First-principles data

a rearranged form of bare monoclinic ZrO2(001), after adsorbing 16.8 HF per nm², 1.07 nm² cell by r²SCAN+rVV10 (remark: a rebuilt layer, which a real surface needn't reach; from a provisional projection) -> back-bond strength as mean ICOHP before modification, O–Zr bonds that stay intact at surface O bonding to 1 added H -4.33 eV, avg. ICOHP (O–Zr back bonds, intact), after modification, surface O bound to 1 added H -3.75 eV